Calculated properties

compound & system & theory & remark & result \\
\hline
perovskite-type SrHfO3 with 2 Sr replaced by K and 1 O removed, per 8 formula units & Pm-symmetry configuration, lowest in energy of those found, stress σ = 0 & r²SCAN+rVV10 & not checked against measurements & normalized projection of the VBM onto O atoms 0.98; hafnium character of the conduction-band-edge states 0.62; oxygen character of the conduction-band-edge states 0.23; strontium character of the conduction-band-edge states 0.12 \\
(Zn + Ta)-doped rutile TiO2 (16-f.u. cell, Ti sites substituted with 1 Zn and 2 Ta) & most stable ordering identified (Cm), optimized at zero stress & r²SCAN+rVV10 & not checked against measurements; the rutile cell can't hold a distortion that may lower it & normalized projection of the VBM onto O atoms 0.98; titanium character of the conduction-band-edge states 0.89; oxygen character of the conduction-band-edge states 0.05; tantalum character of the conduction-band-edge states 0.05 \\
perovskite BaTiO3 with 1 Ga_Ti and 1 Ta_Ti substitutions in 8 formula units & most stable ordering identified (Cm), optimized at zero stress & r²SCAN+rVV10 & not checked against measurements & normalized projection of the VBM onto O atoms 0.99; titanium character of the conduction-band-edge states 0.78; tantalum character of the conduction-band-edge states 0.14; oxygen character of the conduction-band-edge states 0.07 \\
SrHfO3 in the perovskite structure with 1 Zn and 2 La substituting for Hf and Sr, respectively, per 8 f.u. & lowest in energy of the arrangements tried, cell shape and volume relaxed, space group P1 & r²SCAN+rVV10 & not checked against measurements & normalized projection of the VBM onto O atoms 0.72; normalized projection of the VBM onto Zn atoms 0.23; hafnium character of the conduction-band-edge states 0.69; lanthanum character of the conduction-band-edge states 0.19; oxygen character of the conduction-band-edge states 0.06; strontium character of the conduction-band-edge states 0.05 \\
perovskite BaTiO3 with 1 La for Ba and 1 Ga for Ti in 8 formula units & one quasi-random cell, stress-free, space group R3m & r²SCAN+rVV10 & not checked against measurements & normalized projection of the VBM onto O atoms 0.99; titanium character of the conduction-band-edge states 0.90; oxygen character of the conduction-band-edge states 0.08 \\
BaTiO3 in the perovskite structure with 2 Sr and 2 Zr substituting for Ba and Ti, respectively, per 8 f.u. & one SQS supercell relaxed to zero stress, Cm symmetry & r²SCAN+rVV10 & not checked against measurements & normalized projection of the VBM onto O atoms 0.99; titanium character of the conduction-band-edge states 0.82; zirconium character of the conduction-band-edge states 0.09; oxygen character of the conduction-band-edge states 0.06 \\
perovskite cell of 8 SrTiO3 units with 6 of its strontium atoms replaced by lead & single SQS, zero stress, space group P4mm & r²SCAN+rVV10 & not checked against measurements & normalized projection of the VBM onto O atoms 0.66; normalized projection of the VBM onto Pb atoms 0.33; titanium character of the conduction-band-edge states 0.97 \\